Relaxed structures from a DFT study of these cases:
- H2 adsorbed on β-Si3N4(0001) with 6.0 OH and 6.0 NH per nm², carrying the product of O-H* + Mo(PhEt)2 → O-Mo(PhEt)(PhEt·H)*
- the reaction Mo(PhEt)(PhEt·H)* + H2 → MoH(PhEt)(PhEt·H)* + H* (with that H on an atom that held the fragment) on β-Si3N4(0001) with 6.0 OH and 6.0 NH per nm², carrying the product of O-H* + Mo(PhEt)2 → O-Mo(PhEt)(PhEt·H)*
- the reaction Mo(PhEt)(PhEt·H)* + H2 → MoH(PhEt)* + PhEt·H2 on β-Si3N4(0001) with 6.0 OH and 6.0 NH per nm², carrying the product of O-H* + Mo(PhEt)2 → O-Mo(PhEt)(PhEt·H)*
- the reaction Mo(PhEt)(PhEt·H)* + H2 → Mo(PhEt·H)(H2)* + PhEt (with the co-reactant's H-H bond parted) on β-Si3N4(0001) with 6.0 OH and 6.0 NH per nm², carrying the product of O-H* + Mo(PhEt)2 → O-Mo(PhEt)(PhEt·H)*

They can include metastable forms and reference structures, such as a clean host or a free molecule. Learned potentials proposed many of the starting structures, and made any amorphous part.

A slab (C16H58MoN60O9Si45), relaxed in r2SCAN+rVV10 with the first 60 atoms held:
189
Lattice="13.1581 0 0 -6.5791 11.3953 0 0 0 30" pbc="T T F"
H 10.907 0.976 6
H 6.859 1.361 6
H 1.971 1.461 6
H 4.328 4.775 6
H 0.28 5.159 6
H 8.55 5.26 6
H -2.251 8.573 6
H 6.859 8.958 6
H 1.971 9.058 6
H 4.546 1.866 6.36
H -0.657 2.727 6.36
H 9.268 3.005 6.359
H -2.033 5.664 6.36
H 5.922 6.525 6.36
H 2.69 6.803 6.359
H 4.546 9.463 6.36
H -0.657 10.323 6.36
H -3.89 10.602 6.359
N 8.772 0 7.197
Si 10.487 0.212 7.197
Si 7.731 1.378 7.197
Si 1.52 2.207 7.197
N -0.203 2.392 7.197
N 4.609 2.426 7.197
N 8.752 2.779 7.197
N 2.193 3.798 7.197
Si 3.908 4.011 7.197
Si 1.152 5.177 7.197
Si 8.099 6.006 7.197
N -1.97 6.225 7.197
N 6.376 6.19 7.197
N 2.173 6.577 7.197
N -4.386 7.597 7.197
Si -2.672 7.809 7.197
Si 7.731 8.975 7.197
Si 1.52 9.804 7.197
N -0.203 9.989 7.197
N 4.609 10.023 7.197
N -4.406 10.375 7.197
N 4.386 0 8.649
N 10.985 1.02 8.649
N 1.97 1.372 8.649
N 6.782 1.406 8.649
Si 5.059 1.591 8.649
Si -1.152 2.42 8.649
Si 9.251 3.586 8.649
N -2.193 3.798 8.649
N 4.406 4.818 8.649
N 0.203 5.205 8.649
N 8.549 5.171 8.649
Si -1.52 5.39 8.649
Si 5.427 6.218 8.649
Si 2.672 7.384 8.649
N 4.386 7.597 8.649
N -2.173 8.617 8.649
N 1.97 8.969 8.649
N 6.782 9.003 8.649
Si 5.059 9.188 8.649
Si -1.152 10.017 8.649
Si -3.908 11.183 8.649
N 8.77 0 10.122
Si 10.492 0.195 10.092
Si 7.738 1.392 10.096
Si 1.515 2.205 10.127
N -0.213 2.394 10.096
N 4.615 2.414 10.096
N 8.765 2.791 10.097
N 2.195 3.801 10.124
Si 3.913 3.999 10.099
Si 1.161 5.187 10.095
Si 8.082 6.008 10.097
N -1.967 6.211 10.094
N 6.356 6.187 10.1
N 2.185 6.59 10.098
N -4.386 7.596 10.117
Si -2.668 7.799 10.101
Si 7.737 8.985 10.098
Si 1.5 9.806 10.097
N -0.224 9.993 10.102
N 4.612 10.002 10.099
N -4.399 10.391 10.107
N 11.002 0.989 11.538
N 6.797 1.436 11.548
N 0.217 5.232 11.544
N 8.519 5.174 11.549
Si -1.506 5.383 11.549
N 1.939 8.973 11.549
N 6.791 8.97 11.54
N 4.379 0.008 11.643
N 1.947 1.399 11.603
Si 5.071 1.588 11.556
Si -1.157 2.402 11.55
Si 9.249 3.607 11.554
N -2.19 3.794 11.645
N 4.411 4.792 11.556
Si 5.413 6.201 11.563
Si 2.664 7.404 11.557
N -2.172 8.596 11.557
Si 5.083 9.173 11.556
Si -1.179 10.01 11.562
Si -3.933 11.212 11.579
N 4.381 7.592 11.66
N -2.038 6.227 12.948
Si 10.469 0.212 12.994
Si 7.741 1.365 13.004
N -0.189 2.436 12.981
N 4.553 2.439 12.969
N 8.776 2.733 12.96
Si 3.869 4.015 13.018
Si 1.153 5.167 13.006
Si 8.115 6.022 13.014
N 6.407 6.216 12.976
N 2.187 6.536 12.966
Si -2.688 7.823 13.028
Si 7.735 8.973 13.013
Si 1.528 9.815 13.012
N -0.173 10.024 12.964
N 4.566 10.031 12.963
N -4.464 10.361 12.952
Si 1.528 2.177 13.138
N 2.194 11.393 13.149
N 2.173 3.803 13.175
N -4.389 7.604 13.155
H 4.037 1.815 13.592
H 9.555 2.626 13.609
H -0.497 3.22 13.553
H -2.511 5.605 13.602
H 2.967 6.432 13.614
H 6.113 6.952 13.619
H 4.093 9.409 13.618
H -0.487 10.724 13.635
H -4.487 10.987 13.766
H 11.847 1.499 14.027
H 6 1.956 14.149
H -0.606 5.815 14.13
H 8.458 4.226 14.21
H 5.274 5.211 14.186
H 1.871 8.024 14.21
H -1.246 8.941 14.214
H 6.024 9.58 14.218
O 10.968 1.115 14.259
O 6.763 1.369 14.305
O 4.368 4.877 14.32
O 0.143 5.208 14.293
O 8.631 5.177 14.316
O 6.751 8.943 14.323
O 2.042 8.976 14.318
H 4.194 0.077 14.423
O 1.978 1.354 14.429
O -2.131 8.569 14.359
H 0.15 3.329 15.378
C 4.34 0 15.501
H -3.907 9.896 15.528
H 4.731 2.233 15.663
H -1.29 10.857 15.658
H 12.192 1.175 15.963
C -3.419 10.678 16.095
C 4.332 1.354 16.155
C 0.362 2.856 16.321
C -0.25 1.616 16.636
H 6.078 9.947 16.556
H 4.537 10.811 16.596
Mo 2.062 1.311 16.697
H 1.788 4.402 16.842
H 4.436 4.769 16.91
C 1.342 3.458 17.118
C 5.274 10.289 17.21
H -2.993 8.02 17.391
C 4.179 1.43 17.538
C -3.615 10.678 17.472
H 4.616 4.931 17.614
H -5.168 9.226 17.552
H 4.782 9.412 17.633
C 0.042 0.963 17.847
H 4.477 2.311 18.09
C 3.508 0.373 18.21
C -4.321 9.55 18.16
C 1.674 2.79 18.329
C 5.819 11.18 18.318
C -3.358 8.375 18.356
C 0.983 1.606 18.7
H 11.565 0.179 18.914
H -3.857 7.547 18.861
H 2.42 3.208 18.992
H -2.495 8.671 18.955
H 6.425 10.593 19.012
H -4.71 9.879 19.128
H 3.376 0.409 19.283
H 1.251 1.109 19.625

A slab (C16H58MoN60O9Si45), relaxed in r2SCAN+rVV10 with the first 60 atoms held:
189
Lattice="13.1581 0 0 -6.5791 11.3953 0 0 0 30" pbc="T T F"
H 10.907 0.976 6
H 6.859 1.361 6
H 1.971 1.461 6
H 4.328 4.775 6
H 0.28 5.159 6
H 8.55 5.26 6
H -2.251 8.573 6
H 6.859 8.958 6
H 1.971 9.058 6
H 4.546 1.866 6.36
H -0.657 2.727 6.36
H 9.268 3.005 6.359
H -2.033 5.664 6.36
H 5.922 6.525 6.36
H 2.69 6.803 6.359
H 4.546 9.463 6.36
H -0.657 10.323 6.36
H -3.89 10.602 6.359
N 8.772 0 7.197
Si 10.487 0.212 7.197
Si 7.731 1.378 7.197
Si 1.52 2.207 7.197
N -0.203 2.392 7.197
N 4.609 2.426 7.197
N 8.752 2.779 7.197
N 2.193 3.798 7.197
Si 3.908 4.011 7.197
Si 1.152 5.177 7.197
Si 8.099 6.006 7.197
N -1.97 6.225 7.197
N 6.376 6.19 7.197
N 2.173 6.577 7.197
N -4.386 7.597 7.197
Si -2.672 7.809 7.197
Si 7.731 8.975 7.197
Si 1.52 9.804 7.197
N -0.203 9.989 7.197
N 4.609 10.023 7.197
N -4.406 10.375 7.197
N 4.386 0 8.649
N 10.985 1.02 8.649
N 1.97 1.372 8.649
N 6.782 1.406 8.649
Si 5.059 1.591 8.649
Si -1.152 2.42 8.649
Si 9.251 3.586 8.649
N -2.193 3.798 8.649
N 4.406 4.818 8.649
N 0.203 5.205 8.649
N 8.549 5.171 8.649
Si -1.52 5.39 8.649
Si 5.427 6.218 8.649
Si 2.672 7.384 8.649
N 4.386 7.597 8.649
N -2.173 8.617 8.649
N 1.97 8.969 8.649
N 6.782 9.003 8.649
Si 5.059 9.188 8.649
Si -1.152 10.017 8.649
Si -3.908 11.183 8.649
N 8.771 0 10.122
Si 10.492 0.194 10.091
Si 7.738 1.392 10.096
Si 1.515 2.205 10.127
N -0.213 2.395 10.096
N 4.614 2.414 10.095
N 8.765 2.79 10.097
N 2.195 3.801 10.125
Si 3.913 4 10.1
Si 1.161 5.187 10.095
Si 8.082 6.009 10.097
N -1.967 6.211 10.094
N 6.356 6.186 10.1
N 2.185 6.59 10.098
N -4.386 7.596 10.118
Si -2.668 7.799 10.101
Si 7.737 8.985 10.098
Si 1.5 9.806 10.097
N -0.224 9.993 10.102
N 4.612 10.002 10.099
N -4.399 10.391 10.107
N 11.002 0.989 11.537
N 6.797 1.436 11.547
Si -1.158 2.403 11.55
N 0.217 5.232 11.544
N 8.52 5.174 11.549
Si -1.506 5.384 11.549
N 1.939 8.973 11.549
N 6.791 8.97 11.541
N 4.379 0.008 11.643
N 1.946 1.399 11.603
Si 5.07 1.588 11.555
Si 9.249 3.607 11.553
N -2.19 3.795 11.645
N 4.41 4.792 11.558
Si 5.413 6.2 11.564
Si 2.665 7.404 11.557
N -2.172 8.596 11.557
Si 5.083 9.172 11.556
Si -1.179 10.011 11.562
Si -3.933 11.211 11.58
N 4.382 7.591 11.661
N -2.037 6.228 12.948
Si 10.469 0.213 12.993
Si 7.742 1.366 13.003
N -0.191 2.437 12.981
N 4.552 2.438 12.967
N 8.776 2.734 12.96
Si 3.869 4.015 13.021
Si 1.153 5.167 13.006
Si 8.116 6.021 13.014
N 6.408 6.213 12.976
N 2.187 6.536 12.966
Si -2.688 7.824 13.029
Si 7.735 8.972 13.013
Si 1.528 9.816 13.012
N -0.173 10.024 12.964
N 4.566 10.032 12.963
N -4.463 10.36 12.953
Si 1.527 2.178 13.138
N 2.194 11.394 13.148
N 2.172 3.803 13.175
N -4.388 7.604 13.156
H 4.036 1.813 13.589
H 9.556 2.626 13.608
H -0.498 3.222 13.552
H -2.512 5.606 13.603
H 2.967 6.432 13.614
H 6.111 6.945 13.622
H 4.092 9.409 13.618
H -0.486 10.727 13.633
H -4.486 10.984 13.768
H 11.847 1.5 14.025
H 6 1.956 14.146
H -0.607 5.816 14.126
H 8.462 4.224 14.206
H 5.272 5.199 14.206
H 1.871 8.025 14.21
H -1.246 8.946 14.212
H 6.022 9.579 14.216
O 10.967 1.115 14.258
O 6.764 1.37 14.304
O 4.363 4.871 14.328
O 0.143 5.21 14.293
O 8.632 5.176 14.315
O 6.75 8.942 14.323
O 2.042 8.977 14.318
H 4.19 0.077 14.42
O 1.971 1.353 14.43
O -2.131 8.573 14.359
H 0.133 3.344 15.382
C 4.343 0.016 15.498
H 4.711 2.255 15.624
H -3.89 9.899 15.555
H -1.281 10.883 15.654
H 12.184 1.185 15.962
C 4.328 1.379 16.132
C -3.406 10.693 16.108
C 0.352 2.866 16.321
C -0.256 1.624 16.635
H 6.093 9.945 16.552
H 4.55 10.804 16.584
Mo 2.058 1.324 16.692
H 1.777 4.413 16.844
C 1.334 3.467 17.117
C 5.285 10.285 17.201
H -2.948 8.06 17.447
C 4.181 1.476 17.513
C -3.593 10.712 17.486
H -5.136 9.252 17.595
H 4.794 9.407 17.623
C 0.041 0.964 17.841
H 4.472 2.372 18.048
C 3.525 0.423 18.206
C -4.288 9.59 18.196
C 1.665 2.797 18.328
C 5.824 11.177 18.312
C -3.318 8.424 18.406
C 0.979 1.61 18.696
H 11.568 0.171 18.908
H -3.813 7.597 18.919
H 2.408 3.215 18.994
H -2.458 8.732 19.005
H 6.434 10.593 19.004
H -4.675 9.932 19.16
H 3.396 0.476 19.279
H 1.25 1.114 19.621
H 3.205 2.085 21.606
H 2.491 2.289 21.623

A slab (C16H56MoN60O9Si45), relaxed in r2SCAN+rVV10 with the first 60 atoms held:
187
Lattice="13.1581 0 0 -6.5791 11.3953 0 0 0 30" pbc="T T F"
H 10.907 0.976 6
H 6.859 1.361 6
H 1.971 1.461 6
H 4.328 4.775 6
H 0.28 5.159 6
H 8.55 5.26 6
H -2.251 8.573 6
H 6.859 8.958 6
H 1.971 9.058 6
H 4.546 1.866 6.36
H -0.657 2.727 6.36
H 9.268 3.005 6.359
H -2.033 5.664 6.36
H 5.922 6.525 6.36
H 2.69 6.803 6.359
H 4.546 9.463 6.36
H -0.657 10.323 6.36
H -3.89 10.602 6.359
N 8.772 0 7.197
Si 10.487 0.212 7.197
Si 7.731 1.378 7.197
Si 1.52 2.207 7.197
N -0.203 2.392 7.197
N 4.609 2.426 7.197
N 8.752 2.779 7.197
N 2.193 3.798 7.197
Si 3.908 4.011 7.197
Si 1.152 5.177 7.197
Si 8.099 6.006 7.197
N -1.97 6.225 7.197
N 6.376 6.19 7.197
N 2.173 6.577 7.197
N -4.386 7.597 7.197
Si -2.672 7.809 7.197
Si 7.731 8.975 7.197
Si 1.52 9.804 7.197
N -0.203 9.989 7.197
N 4.609 10.023 7.197
N -4.406 10.375 7.197
N 4.386 0 8.649
N 10.985 1.02 8.649
N 1.97 1.372 8.649
N 6.782 1.406 8.649
Si 5.059 1.591 8.649
Si -1.152 2.42 8.649
Si 9.251 3.586 8.649
N -2.193 3.798 8.649
N 4.406 4.818 8.649
N 0.203 5.205 8.649
N 8.549 5.171 8.649
Si -1.52 5.39 8.649
Si 5.427 6.218 8.649
Si 2.672 7.384 8.649
N 4.386 7.597 8.649
N -2.173 8.617 8.649
N 1.97 8.969 8.649
N 6.782 9.003 8.649
Si 5.059 9.188 8.649
Si -1.152 10.017 8.649
Si -3.908 11.183 8.649
N 8.772 0 10.125
Si 10.494 0.199 10.099
Si 7.738 1.39 10.097
Si 1.511 2.21 10.11
N -0.217 2.395 10.103
N 4.612 2.409 10.097
N 8.769 2.786 10.098
N 2.193 3.802 10.115
Si 3.911 3.998 10.095
Si 1.161 5.19 10.096
Si 8.086 6.006 10.098
N -1.969 6.205 10.099
N 6.361 6.192 10.097
N 2.185 6.592 10.1
N -4.383 7.594 10.118
Si -2.664 7.796 10.1
Si 7.74 8.983 10.093
Si 1.501 9.807 10.099
N -0.225 9.997 10.104
N 4.613 10.006 10.1
N -4.401 10.39 10.101
N 6.793 1.428 11.547
N 4.417 4.796 11.542
N 0.216 5.235 11.544
N 8.525 5.163 11.545
N 6.791 8.981 11.53
N 11 0.994 11.551
N 1.956 1.393 11.568
Si 5.067 1.584 11.56
Si -1.15 2.401 11.573
Si 9.253 3.596 11.56
Si -1.504 5.387 11.562
Si 5.416 6.204 11.558
Si 2.664 7.407 11.561
N -2.163 8.589 11.554
N 1.938 8.975 11.551
Si 5.079 9.179 11.56
Si -1.177 10.006 11.567
Si -3.938 11.202 11.573
N 4.371 0 11.668
N -2.185 3.794 11.669
N 4.383 7.594 11.663
N -4.47 10.313 12.931
Si 10.471 0.217 13.014
Si 7.729 1.355 13.01
N -0.159 2.415 12.995
N 4.565 2.448 12.97
N 8.763 2.725 12.967
Si 3.882 4.028 13.003
Si 1.151 5.169 13.005
Si 8.114 5.995 13.013
N -2.016 6.243 12.969
N 6.409 6.197 12.969
N 2.175 6.547 12.973
Si -2.697 7.826 13.022
Si 7.718 8.924 12.997
Si 1.53 9.813 13.019
N -0.175 10.02 12.973
N 4.569 10.04 12.964
Si 1.559 2.203 13.068
N 2.188 3.82 13.124
N 8.769 7.574 13.143
N 2.192 11.394 13.156
H 4.042 1.834 13.6
H 9.54 2.62 13.619
H -0.454 3.166 13.622
H -2.491 5.62 13.622
H 2.956 6.436 13.62
H 6.126 6.936 13.614
H 4.123 9.416 13.635
H -0.481 10.738 13.629
H -3.972 10.577 13.773
H 11.851 1.448 14.15
H 5.965 1.926 14.129
H 8.454 4.208 14.225
H 5.265 5.237 14.183
H -0.581 5.767 14.19
H 1.874 8.024 14.215
H -1.319 8.995 14.246
O 10.948 1.102 14.303
O 6.726 1.336 14.299
O 2.123 1.428 14.346
O 4.356 4.904 14.304
O 0.159 5.143 14.304
O 8.632 5.16 14.319
O -2.224 8.657 14.346
O 6.721 8.787 14.287
O 2.043 8.976 14.324
H 6.046 9.479 14.325
H -6.046 11.314 14.929
H 4.903 2.815 15.646
H -4.141 9.853 15.781
C -5.866 11.196 15.991
H 8.739 7.456 16.206
H 5.229 0.354 16.373
Mo 2.426 1.172 16.365
C 4.336 2.368 16.451
C -4.828 10.328 16.481
H 12.072 0.856 16.583
H 0.142 3.562 16.643
H 3.153 4.132 16.629
C 4.441 0.977 16.778
C 12.864 0.196 16.917
H 1.134 4.979 16.929
C 3.335 3.154 17.058
C 8.709 7.277 17.281
C 0.505 4.238 17.421
H 9.388 6.453 17.503
H 7.694 6.966 17.538
C -4.968 9.684 17.739
H -0.355 4.764 17.84
H -3.025 8.802 17.787
C 2.421 2.648 18.033
C -4.053 8.538 18.058
C 3.921 0.646 18.207
C 6.236 11.045 18.181
H -2.667 10.977 18.417
C 2.563 1.3 18.471
C 1.247 3.469 18.506
C 7.164 10.063 18.58
H 4.639 1.151 18.87
H 5.444 11.339 18.86
H 0.554 2.791 19.012
H -4.069 8.338 19.133
H 1.93 0.869 19.236
H 1.608 4.167 19.271
H 7.055 9.578 19.544

A slab (C8H46MoN60O9Si45), relaxed in r2SCAN+rVV10 with the first 60 atoms held:
169
Lattice="13.1581 0 0 -6.5791 11.3953 0 0 0 30" pbc="T T F"
H 10.907 0.976 6
H 6.859 1.361 6
H 1.971 1.461 6
H 4.328 4.775 6
H 0.28 5.159 6
H 8.55 5.26 6
H -2.251 8.573 6
H 6.859 8.958 6
H 1.971 9.058 6
H 4.546 1.866 6.36
H -0.657 2.727 6.36
H 9.268 3.005 6.359
H -2.033 5.664 6.36
H 5.922 6.525 6.36
H 2.69 6.803 6.359
H 4.546 9.463 6.36
H -0.657 10.323 6.36
H -3.89 10.602 6.359
N 8.772 0 7.197
Si 10.487 0.212 7.197
Si 7.731 1.378 7.197
Si 1.52 2.207 7.197
N -0.203 2.392 7.197
N 4.609 2.426 7.197
N 8.752 2.779 7.197
N 2.193 3.798 7.197
Si 3.908 4.011 7.197
Si 1.152 5.177 7.197
Si 8.099 6.006 7.197
N -1.97 6.225 7.197
N 6.376 6.19 7.197
N 2.173 6.577 7.197
N -4.386 7.597 7.197
Si -2.672 7.809 7.197
Si 7.731 8.975 7.197
Si 1.52 9.804 7.197
N -0.203 9.989 7.197
N 4.609 10.023 7.197
N -4.406 10.375 7.197
N 4.386 0 8.649
N 10.985 1.02 8.649
N 1.97 1.372 8.649
N 6.782 1.406 8.649
Si 5.059 1.591 8.649
Si -1.152 2.42 8.649
Si 9.251 3.586 8.649
N -2.193 3.798 8.649
N 4.406 4.818 8.649
N 0.203 5.205 8.649
N 8.549 5.171 8.649
Si -1.52 5.39 8.649
Si 5.427 6.218 8.649
Si 2.672 7.384 8.649
N 4.386 7.597 8.649
N -2.173 8.617 8.649
N 1.97 8.969 8.649
N 6.782 9.003 8.649
Si 5.059 9.188 8.649
Si -1.152 10.017 8.649
Si -3.908 11.183 8.649
N 8.77 -0.001 10.119
Si 10.49 0.2 10.101
Si 7.739 1.39 10.097
Si 1.509 2.212 10.101
N -0.218 2.391 10.098
N 4.615 2.41 10.1
N 8.765 2.79 10.099
N 2.193 3.802 10.118
Si 3.913 3.998 10.098
Si 1.159 5.191 10.099
Si 8.084 6.007 10.099
N -1.967 6.206 10.099
N 6.359 6.194 10.099
N 2.187 6.59 10.1
N -4.383 7.595 10.121
Si -2.663 7.794 10.099
Si 7.741 8.985 10.095
Si 1.503 9.806 10.098
N -0.223 9.995 10.102
N 4.614 10.007 10.101
N -4.397 10.39 10.099
N 4.419 4.793 11.549
N 0.219 5.235 11.549
N 1.943 8.973 11.549
N 6.796 8.997 11.539
N 10.986 0.998 11.554
N 1.969 1.391 11.554
N 6.799 1.431 11.55
Si 5.076 1.586 11.561
Si -1.163 2.403 11.561
Si 9.247 3.603 11.561
N 8.519 5.17 11.55
Si -1.502 5.385 11.564
Si 5.415 6.205 11.562
Si 2.664 7.402 11.564
N -2.159 8.588 11.551
Si 5.081 9.183 11.562
Si -1.169 10.003 11.565
Si -3.92 11.201 11.564
N 4.384 0.001 11.665
N -2.193 3.797 11.658
N 4.384 7.597 11.666
N -0.154 2.417 12.936
N -4.428 10.311 12.926
Si 10.481 0.225 13.026
Si 7.736 1.358 13.013
Si 1.532 2.22 13.015
N 4.568 2.446 12.971
N 8.763 2.733 12.971
Si 3.888 4.025 13.015
Si 1.145 5.157 13.02
Si 8.114 6.006 13.019
N -2.019 6.243 12.966
N 6.41 6.212 12.972
N 2.177 6.534 12.97
Si -2.693 7.825 13.02
Si 7.731 8.945 13.003
Si 1.539 9.817 13.014
N -0.166 10.019 12.972
N 4.582 10.045 12.974
N 8.776 0.001 13.139
N 2.195 3.806 13.138
N 8.77 7.585 13.158
H 4.115 1.82 13.635
H 9.535 2.644 13.63
H -2.477 5.619 13.63
H 2.951 6.435 13.628
H 6.11 6.937 13.624
H 4.114 9.421 13.633
H -0.47 10.738 13.628
H -0.527 2.972 13.701
H -3.853 10.472 13.744
H 6.026 1.971 14.22
H 8.447 4.22 14.234
H 5.271 5.207 14.223
H -0.56 5.775 14.234
H 1.881 8.031 14.224
H -1.294 8.995 14.211
H 6.048 9.572 14.234
O 6.75 1.33 14.317
O 2.026 1.39 14.341
O 4.358 4.887 14.321
O 0.174 5.146 14.329
O 8.626 5.171 14.326
O -2.203 8.669 14.329
O 6.739 8.891 14.306
O 2.061 8.982 14.318
O 10.882 1.071 14.363
H 11.821 1.172 14.595
H 0.042 2.05 15.7
Mo 1.308 0.956 16.041
H -2.859 10.415 16.311
H 7.39 9.472 16.52
H -3.985 8.233 16.595
H 5.33 10.882 16.664
C -5.723 10.433 17.011
C 6.26 11.238 17.084
H -2.373 8.168 17.269
C -3.23 10.146 17.314
C -3.353 8.629 17.39
C -4.514 10.887 17.607
C -0.26 1.099 17.732
H 12.031 1.743 17.694
H -2.468 10.503 18.012
C 2.15 0.834 18.07
C 0.98 1.649 18.133
H 3.103 1.236 18.387
H -3.769 8.321 18.35
H 1.043 2.662 18.5

A slab (C16H58MoN60O9Si45), relaxed in r2SCAN+rVV10 with the first 60 atoms held:
189
Lattice="13.1581 0 0 -6.5791 11.3953 0 0 0 30" pbc="T T F"
H 10.907 0.976 6
H 6.859 1.361 6
H 1.971 1.461 6
H 4.328 4.775 6
H 0.28 5.159 6
H 8.55 5.26 6
H -2.251 8.573 6
H 6.859 8.958 6
H 1.971 9.058 6
H 4.546 1.866 6.36
H -0.657 2.727 6.36
H 9.268 3.005 6.359
H -2.033 5.664 6.36
H 5.922 6.525 6.36
H 2.69 6.803 6.359
H 4.546 9.463 6.36
H -0.657 10.323 6.36
H -3.89 10.602 6.359
N 8.772 0 7.197
Si 10.487 0.212 7.197
Si 7.731 1.378 7.197
Si 1.52 2.207 7.197
N -0.203 2.392 7.197
N 4.609 2.426 7.197
N 8.752 2.779 7.197
N 2.193 3.798 7.197
Si 3.908 4.011 7.197
Si 1.152 5.177 7.197
Si 8.099 6.006 7.197
N -1.97 6.225 7.197
N 6.376 6.19 7.197
N 2.173 6.577 7.197
N -4.386 7.597 7.197
Si -2.672 7.809 7.197
Si 7.731 8.975 7.197
Si 1.52 9.804 7.197
N -0.203 9.989 7.197
N 4.609 10.023 7.197
N -4.406 10.375 7.197
N 4.386 0 8.649
N 10.985 1.02 8.649
N 1.97 1.372 8.649
N 6.782 1.406 8.649
Si 5.059 1.591 8.649
Si -1.152 2.42 8.649
Si 9.251 3.586 8.649
N -2.193 3.798 8.649
N 4.406 4.818 8.649
N 0.203 5.205 8.649
N 8.549 5.171 8.649
Si -1.52 5.39 8.649
Si 5.427 6.218 8.649
Si 2.672 7.384 8.649
N 4.386 7.597 8.649
N -2.173 8.617 8.649
N 1.97 8.969 8.649
N 6.782 9.003 8.649
Si 5.059 9.188 8.649
Si -1.152 10.017 8.649
Si -3.908 11.183 8.649
N 8.772 0.002 10.126
Si 10.493 0.198 10.098
Si 7.738 1.392 10.1
Si 1.514 2.212 10.107
N -0.215 2.395 10.099
N 4.618 2.413 10.099
N 8.767 2.79 10.1
N 2.195 3.804 10.114
Si 3.915 3.998 10.098
Si 1.162 5.189 10.092
Si 8.084 6.006 10.099
N -1.971 6.207 10.094
N 6.357 6.19 10.1
N 2.183 6.593 10.099
N -4.385 7.594 10.121
Si -2.667 7.798 10.101
Si 7.738 8.983 10.097
Si 1.501 9.808 10.098
N -0.224 9.994 10.103
N 4.611 10.003 10.1
N -4.397 10.386 10.101
N 0.213 5.23 11.536
N 6.789 8.974 11.539
N 11.006 0.987 11.552
N 1.963 1.398 11.56
N 6.799 1.435 11.555
Si 5.073 1.589 11.564
Si -1.151 2.399 11.563
Si 9.249 3.602 11.561
N 4.416 4.793 11.552
N 8.519 5.17 11.552
Si -1.509 5.381 11.551
Si 5.414 6.203 11.563
Si 2.659 7.406 11.561
N -2.166 8.592 11.555
N 1.941 8.978 11.552
Si 5.078 9.172 11.556
Si -1.176 10.008 11.566
Si -3.926 11.208 11.567
N 4.382 0.007 11.65
N -2.187 3.788 11.658
N 4.378 7.591 11.663
N -2.037 6.227 12.948
N -4.459 10.343 12.926
Si 10.475 0.214 13.015
Si 7.733 1.362 13.019
N -0.164 2.414 12.989
N 4.563 2.442 12.979
N 8.771 2.73 12.97
Si 3.88 4.019 13.013
Si 1.145 5.164 12.995
Si 8.114 6.016 13.019
N 6.407 6.214 12.976
N 2.168 6.543 12.97
Si -2.689 7.822 13.027
Si 7.73 8.962 13.009
Si 1.53 9.818 13.018
N -0.171 10.024 12.969
N 4.564 10.026 12.97
Si 1.559 2.188 13.066
N 2.181 3.812 13.132
N 8.777 0.001 13.161
N 8.768 7.597 13.161
H 4.043 1.825 13.61
H 9.549 2.63 13.623
H -0.443 3.196 13.584
H -2.505 5.606 13.607
H 2.948 6.431 13.619
H 6.109 6.942 13.625
H 4.071 9.402 13.61
H -0.487 10.72 13.644
H -4.28 10.846 13.792
H 11.865 1.474 14.077
H 5.987 1.945 14.184
H 8.449 4.221 14.219
H 5.254 5.207 14.23
H -0.599 5.765 14.169
H 1.868 8.027 14.217
H -1.252 8.94 14.229
H 5.984 9.549 14.162
O 10.986 1.091 14.299
O 6.748 1.35 14.32
O 2.117 1.385 14.323
O 4.339 4.888 14.324
O 0.139 5.138 14.285
O 8.627 5.172 14.322
O 6.739 8.949 14.315
O 2.049 8.977 14.32
O -2.145 8.58 14.354
H -2.238 11.307 14.842
H 0.146 0.578 15.523
H -3.991 9.677 15.526
H 1.771 3.983 15.748
H -6.08 11.266 15.67
H -0.427 2.728 15.772
C -2.383 11.2 15.921
H 4.581 2.025 16.193
C -3.711 10.506 16.163
H -1.51 10.652 16.313
Mo 1.829 1.04 16.372
C 4.008 1.176 16.549
C 0.277 2.647 16.592
C 1.433 3.493 16.65
H 11.679 0.578 16.955
H 10.493 2.778 17.06
H 7.306 9.144 17.067
C -4.271 10.509 17.477
H -3.806 7.805 17.561
C 11.763 1.201 17.847
C -0.126 2.013 17.813
C 3.501 1.218 17.872
H 9.615 1.517 17.924
C 10.531 2.109 17.922
C 1.927 3.937 17.885
H 2.705 4.692 17.89
C -5.21 9.419 17.909
C 2.692 0.16 18.344
C -4.433 8.183 18.37
H 3.632 2.095 18.495
H 11.783 0.529 18.71
H 8.046 7.385 18.674
H 7.299 9.783 18.712
H 10.551 2.724 18.824
C 0.49 2.399 19.008
C 1.453 3.41 19.074
H -3.785 8.421 19.216
H 2.234 0.234 19.324
H 0.148 1.928 19.925
H 1.844 3.736 20.028
